First-principles data

| Formula | System | Method | d_min(Ce–N), q = +1 [Å] | off-center distance of the Ce dopant, charge state +1 [Å] | d_min(Ce–N), q = 0 [Å] | off-center distance of the Ce dopant, charge state 0 [Å] | d_min(Ce–N), q = -1 [Å] | off-center distance of the Ce dopant, charge state -1 [Å] |
|---|---|---|---|---|---|---|---|---|
| beta-silicon nitride | substitutional cerium on the silicon site (Ce_Si) | HSE06 hybrid DFT | 2.11 | 2.07 | 2.09 | 0.19 | 2.17 | 0.17 |